tetragonal Cs2PbCl2At2 (100) surface (I4/mmm), film 11.3 angstroms in thickness | r²SCAN | CBM depth below vacuum 2.5 eV